Calculated properties

Within DFT-PBE, cubic hafnium oxide is found to have an energy relative to the Pbca structure of 80.69 meV/atom.

rutile (titanium dioxide) was studied in DFT-PBEsol, where its energy relative to the Pbca structure equals 12.90 meV/atom.